Calculated properties

optB88-vdW//r2SCAN+rVV10 predicts that the reaction O-H* + Mo(PhEt)2 → O-Mo(PhEt)(PhEt·H)* (Mo(PhEt)2 = bis(ethylbenzene)molybdenum) at a full inhibitor layer of (dimethylamino)trimethylsilane (bound by SiMe3(NMe2) + H* → SiC3H9* + C2H7N; 2.7 per nm²), less one molecule per cell, on amorphous Al2O3 with 7.2 OH per 100 Å² of surface (1.11 nm² supercell) (remark: not checked against measurements; crowded by its periodic images; one patch of a glass that a learned potential made; the slab has a lower form) has an activation energy E_a referenced to the adsorbed state of 1.65 eV.
HISS gives oxygen vacancy in amorphous In2O3 (sample size 21 (sites that can act as electron traps), Fermi level at E_C) (remark: a learned potential made the glass; not checked against measurements) a percentage of sites with q = +2 as the lowest-energy charge state of 76 % and a percentage of sites with q = 0 as the lowest-energy charge state of 24 %.
DFT-PBEsol gives the band of the Si-H stretch of SiH bonded to three Si (4 modes per cell) on Si(100)-2×1 saturated with one NH2 and one H per dimer (NH2 groups aligned on one side of the row) (cell area 1.2 nm²) (remark: not checked against measurements) an infrared intensity I_⊥ (per cell, field perpendicular to the surface plane) of 72 km/mol.
transition-state theory on rev-vdW-DF2//r2SCAN+rVV10 predicts that MoCl5 adsorbed on a full inhibitor layer of 3-hexyne (bound by hexyne → C6H9* + ½ H2; 3.3 per nm²) on clean (110) surface of molybdenum (supercell area 1.54 nm², p_gas = 10 Pa) (remark: not checked against measurements; each molecule is taken to wait as the bound ion; the adsorbed precursor is ionized, so this holds only at about one per cell; with estimated vibrations) has a log10 of the equilibrium fractional coverage by the intact molecule at 400 °C, ignoring reactions of -4.2.